Simulation summary

r²SCAN gives MgZrBi intermetallic [P4/nmm] a bulk modulus K of 67 GPa.

r2SCAN+rVV10 gives TlPr4Te3 (thallium praseodymium telluride) [I4/mmm] a bulk modulus K of 60 GPa.

r²SCAN gives La2CoSb4 (lanthanum cobalt antimonide) [P-4m2] a bulk modulus K of 63 GPa.

r²SCAN gives SrCaGe (strontium calcium germanide) [Pnma] a bulk modulus K of 36 GPa.

r²SCAN gives Sc2Nb3Ge3 (scandium niobium germanide) [Amm2] a bulk modulus K of 140 GPa.

r²SCAN predicts that Sc3Ir3GaGe2 (scandium iridium gallium germanide) [P-62m] has a bulk modulus K of 172 GPa.

r²SCAN gives ReBe2 intermetallic [P6_3/mmc] a bulk modulus K of 255 GPa.

r²SCAN gives Mn2Fe3Al4 intermetallic [I4/mmm] a bulk modulus K of 120 GPa.